DFT results

crystal	space group	method	result
CrBr2Cl	C2/m	r2SCAN+U+rVV10	gap slope with pressure -71.9 meV/GPa; calculated gap slope with log volume 1.33 eV; calculated least direct gap slope with log volume 0.82 eV; log moment slope with log volume 0.10; hydrostatic bulk modulus 18.5 GPa
In2Ta3Cl9	C2/m	r2SCAN+rVV10	gap slope with pressure -39.3 meV/GPa; calculated gap slope with log volume 0.81 eV; calculated least direct gap slope with log volume 0.88 eV; hydrostatic bulk modulus 20.7 GPa
Cd2SnAs4	Pnma	r2SCAN+rVV10	gap slope with pressure 35.2 meV/GPa; calculated gap slope with log volume -1.69 eV; calculated least direct gap slope with log volume -1.98 eV; hydrostatic bulk modulus 48.1 GPa
Ca4Cu3Zn2P5	P6_3/mmc	DFT (r2SCAN)	gap slope with pressure -2.7 meV/GPa; calculated gap slope with log volume 0.21 eV; calculated least direct gap slope with log volume -0.98 eV; hydrostatic bulk modulus 76.4 GPa
Al2TeO6	P4_2/mnm	DFT (r2SCAN)	gap slope with pressure 43.5 meV/GPa; calculated gap slope with log volume -9.79 eV; calculated least direct gap slope with log volume -9.79 eV; hydrostatic bulk modulus 225 GPa
NiMnO(BO3)	Pc	r2SCAN+U	gap slope with pressure -1.8 meV/GPa; calculated gap slope with log volume 0.28 eV; calculated least direct gap slope with log volume -0.44 eV; log moment slope with log volume 0.19; hydrostatic bulk modulus 155 GPa
In3SeF7	P3m1	r2SCAN+rVV10	gap slope with pressure -134 meV/GPa; calculated gap slope with log volume 1.41 eV; calculated least direct gap slope with log volume 0.83 eV; hydrostatic bulk modulus 10.5 GPa
C4H5BrN2S	Pca2_1	r2SCAN+rVV10	gap slope with pressure 5.1 meV/GPa; calculated gap slope with log volume -0.07 eV; calculated least direct gap slope with log volume -0.36 eV; hydrostatic bulk modulus 14.3 GPa
MgV2O2(PO4)2	P1	r2SCAN+U	gap slope with pressure -7.9 meV/GPa; calculated gap slope with log volume 0.86 eV; calculated least direct gap slope with log volume 0.70 eV; log moment slope with log volume 0.33; hydrostatic bulk modulus 108 GPa
K2HI2O6Cl	Pca2_1	DFT (r2SCAN)	gap slope with pressure -52.2 meV/GPa; calculated gap slope with log volume 1.30 eV; calculated least direct gap slope with log volume 1.30 eV; hydrostatic bulk modulus 24.9 GPa
BaSb2S4	P2_1/c	r2SCAN+rVV10	gap slope with pressure -74.4 meV/GPa; calculated gap slope with log volume 2.47 eV; hydrostatic bulk modulus 33.2 GPa
C5H4N2O4Zn	P2_1/c	r2SCAN+rVV10	gap slope with pressure -110 meV/GPa; calculated gap slope with log volume 3.56 eV; calculated least direct gap slope with log volume 3.55 eV; hydrostatic bulk modulus 32.4 GPa
K4HgP2	R-3m	r2SCAN+rVV10	gap slope with pressure 121 meV/GPa; calculated gap slope with log volume -2.33 eV; calculated least direct gap slope with log volume -2.57 eV; hydrostatic bulk modulus 19.2 GPa
C12H17ClFNO	P2_1	r2SCAN+rVV10	gap slope with pressure -88.5 meV/GPa; calculated gap slope with log volume 1.26 eV; calculated least direct gap slope with log volume 1.23 eV; hydrostatic bulk modulus 14.3 GPa
Bi4Ti3O12	Cc	DFT (r2SCAN)	gap slope with pressure 14.3 meV/GPa; calculated gap slope with log volume -1.17 eV; hydrostatic bulk modulus 81.6 GPa
Bi6MgO8(SO4)2	C2	DFT (r2SCAN)	gap slope with pressure -18.8 meV/GPa; calculated gap slope with log volume 0.90 eV; calculated least direct gap slope with log volume 0.59 eV; hydrostatic bulk modulus 47.9 GPa